Calculated properties

bare Mo(110) slab, reaction phenol → OPh* + H* (by O-H scission), 1.12 nm² of surface per supercell / r2SCAN+rVV10 (remark: this method missed its lab check on barriers) / activation barrier from the adsorbed state: 0.36 eV / apparent barrier (transition state vs. separated reactants): -2.64 eV